Calculated properties

formula	space group	theory	result
P3N3F6	#62	r2SCAN	shear modulus 4 GPa; E-modulus 11 GPa
Hf2ZnGaGe2	#71	r2SCAN	bulk modulus 114 GPa